When the thermal ALD process for RuAl with RuCl₄ as the first precursor and AlH(CH₃)₂ as the second reactant on Al-terminated RuAl(100) (doses: 10 Pa for 2 s then 100 Pa for 10 s, with 5 s purges) is calculated with a mean-field microkinetic model on r2SCAN+rVV10//rev-vdW-DF2 (worse than guessing on published processes) (remark: this model missed its lab check; growth from the precursor alone may be false; the precursor may be bound too weakly, as this method favours another spin; no growth of RuAl, with solid C favoured; that may be false, as this functional puts deposition too far uphill), the net Al growth per cycle (100 °C) is 0.00 atoms/nm² and the net Ru growth per cycle (100 °C) is 0.00 atoms/nm². We ran a mean-field microkinetic model on optB88-vdW//rev-vdW-DF2 (worse than guessing on published processes) on thermal ALD of Al3Sc on Al/Sc-terminated Al3Sc(111) from ScCp2Cl, then AlH3(N(CH3)3) (doses: 10 Pa for 2 s then 100 Pa for 10 s, with 5 s purges) (remark: this model missed its lab check; the model has no sink for the precursor's carbon, so any that stays limits growth; some by-products' volatility is assumed; saturation is unsure, as dense layers rebuild the surface; the cycles deposit an excess of the co-reactant's metal; the co-reactant alone keeps depositing its own metal) and found that its net Al growth per cycle (100 °C) is 29000 atoms/nm² and its net Sc growth per cycle (100 °C) is 0.00 atoms/nm². We ran a mean-field microkinetic model on optB88-vdW//rev-vdW-DF2 (worse than guessing on published processes) on thermal ALD of Al3Ti on Al-terminated Al3Ti(110) from Ti(N(CH3)2)3Cp, then Al(CH3)3, then H2 (doses: 10 Pa for 2 s then 100 Pa for 10 s then 100 Pa for 10 s, with 5 s purges) (remark: this model missed its lab check; the model has no sink for the precursor's carbon, so any that stays limits growth; saturation is unsure, as dense layers rebuild the surface; the cycles deposit an excess of the co-reactant's metal, with solid AlN favoured; the co-reactant alone keeps depositing its own metal) and found that its net Al growth per cycle (400 °C) is 2.5 atoms/nm² and its net Ti growth per cycle (400 °C) is 0.00 atoms/nm². We ran a mean-field microkinetic model on r2SCAN+rVV10//rev-vdW-DF2 (worse than guessing on published processes) on NiAl thermal ALD on Al/Ni-terminated NiAl(110) using sequential Ni(CO)₄, Al(N(CH₃)₂)3 and H₂ pulses (doses: 10 Pa for 2 s then 100 Pa for 10 s then 100 Pa for 10 s, with 5 s purges) (remark: this model missed its lab check; growth from the precursor alone may be false; the model has no sink for the precursor's carbon, so any that stays limits growth; unlimited, CVD-like growth from an endless supply of gas, off the film's composition, with solid C favoured; the precursor alone deposits more if its residues can form a compound) and found that its net Al growth per cycle (300 °C) is 10 atoms/nm² and its net Ni growth per cycle (300 °C) is 7500 atoms/nm². When thermal ALD of TiAl on Al-terminated γ-TiAl(110) from TiI4, then Al(CH3)2Cl, then H2 (doses: 10 Pa for 2 s then 100 Pa for 10 s then 100 Pa for 10 s, with 5 s purges) is calculated with a mean-field microkinetic model on optB88-vdW//rev-vdW-DF2 (worse than guessing on published processes) (remark: this model missed its lab check; saturation is unsure, as dense layers rebuild the surface; no growth of TiAl, with solid C favoured; that may be false, as this functional puts deposition too far uphill; the co-reactant alone keeps depositing its own metal; not yet steady), the net Al growth per cycle (300 °C) is 0.37 atoms/nm² and the net Ti growth per cycle (300 °C) is 0.00 atoms/nm². When thermal ALD of RhAl on Al/Rh-terminated RhAl(110) from Rh(C2H4)2Cp, then Al(N(CH3)2)3, then H2 (doses: 10 Pa for 2 s then 100 Pa for 10 s then 100 Pa for 10 s, with 5 s purges) is calculated with a mean-field microkinetic model on rev-vdW-DF2 (worse than guessing on published processes) (remark: this model missed its lab check; the model has no sink for the precursor's carbon, so any that stays limits growth; by-products leave only because the model's crowding weakens their binding; self-limited growth, with solid C favoured), the net Al growth per cycle (200 °C) is 0.88 atoms/nm² and the net Rh growth per cycle (200 °C) is 0.88 atoms/nm². We ran a mean-field microkinetic model on RPBE//rev-vdW-DF2 (worse than guessing on published processes) on thermal ALD of Al3Ta on Al-terminated Al3Ta(110) from TaI5, then Al(CH3CH(CH2)CH3)3 (doses: 10 Pa for 2 s then 100 Pa for 10 s, with 5 s purges) (remark: this model missed its lab check; growth from the precursor alone may be false; saturation is unsure, as dense layers rebuild the surface; no growth of Al3Ta; that may be false, as this functional puts deposition too far uphill) and found that its net Al growth per cycle (400 °C) is 0.00 atoms/nm² and its net Ta growth per cycle (400 °C) is 0.00 atoms/nm². When thermal ALD of CuAl2 on Al-terminated θ-CuAl2(001) from Cu(dmap)2, then AlI3, then H2 (doses: 10 Pa for 2 s then 100 Pa for 10 s then 100 Pa for 10 s, with 5 s purges, dmap: 1-dimethylamino-2-propoxide) is calculated with a mean-field microkinetic model on rev-vdW-DF2 (worse than guessing on published processes) (remark: this model missed its lab check; the precursor already loosens a ligand as it lands; the model has no sink for the precursor's carbon, so any that stays limits growth; saturation is unsure, as dense layers rebuild the surface; no growth of CuAl2, with solid Al2O3 favoured; that may be false, as this functional puts deposition too far uphill), the net Al growth per cycle (300 °C) is 0.00 atoms/nm² and the net Cu growth per cycle (300 °C) is 0.015 atoms/nm². We ran a mean-field microkinetic model on RPBE//rev-vdW-DF2 (worse than guessing on published processes) on thermal ALD of CoAl on Al/Co-terminated CoAl(110) from Co(iPr-amd)2, then AlH3(N(CH3)3) (doses: 10 Pa for 2 s then 100 Pa for 10 s, with 5 s purges, iPr-amd: N,N'-diisopropylacetamidinate) (remark: this model missed its lab check; the precursor already loosens a ligand as it lands; the model has no sink for the precursor's carbon, so any that stays limits growth; the precursor may be bound too weakly, as this method favours another spin; the cycles deposit an excess of the co-reactant's metal; the co-reactant alone keeps depositing its own metal) and found that its net Al growth per cycle (100 °C) is 73 atoms/nm², its net Co growth per cycle (100 °C) is 0.00 atoms/nm², its net Al growth per cycle (200 °C) is 31000 atoms/nm², its net Co growth per cycle (200 °C) is 0.00 atoms/nm², its net Al growth per cycle (300 °C) is 2.1e+06 atoms/nm² and its net Co growth per cycle (300 °C) is 0.00 atoms/nm². When three-step thermal ALD of IrAl with IrCl(CO)₃, Al(CH₃)₃ and H₂ pulses, in that order, on IrAl(110) with mixed Al–Ir termination (doses: 10 Pa for 2 s then 100 Pa for 10 s then 100 Pa for 10 s, with 5 s purges) is calculated with a mean-field microkinetic model on rev-vdW-DF2 (worse than guessing on published processes) (remark: this model missed its lab check; growth from the precursor alone may be false; the model has no sink for the precursor's carbon, so any that stays limits growth; saturation is unsure, as dense layers rebuild the surface; self-limited growth, off the film's composition), the net Al growth per cycle (200 °C) is 0.028 atoms/nm² and the net Ir growth per cycle (200 °C) is 23 atoms/nm².